Computed values

At the MACE-MPA-0+D3(BJ) (machine-learned potential) level, BiSbO4 (bismuth antimonate) (I4_1/a) shows an ω_max(Γ) of the simulation cell of 688.6 1/cm.